When CaPtAl3 in I4mm is calculated with DFT-LDA, the volume is 18.9 Å³/atom.
When Mn2Co4Al3In3 in I4/mmm is calculated with DFT-LDA, the magnetization M is 0.42 μ_B/atom.